r2SCAN predicts that calcium copper magnesium silicide (CaCuMgSi$_2$) (I$\bar{4}$m2) has a volume of 18.4 Å³ per atom. PBEsol predicts that K2GeSeTe (P21/m) (remark: doubtful) has a mean electronic relative permittivity of 6.766 and a long-wavelength refractive index (mean over directions) of 2.601.